- Ag5Au3 (space group Cmmm): r2SCAN spectral reflectance R(λ) at 450 nm 50 %, spectral reflectance R(λ) at 550 nm 91 %, spectral reflectance R(λ) at 633 nm 94 %, spectral reflectance R(λ) at 650 nm 94 %
- ytterbium rhodium germanide (YbRh2Ge2) (space group I4/mmm): r2SCAN spectral reflectance R(λ) at 450 nm 43 %, spectral reflectance R(λ) at 550 nm 51 %, spectral reflectance R(λ) at 633 nm 51 %, spectral reflectance R(λ) at 650 nm 51 %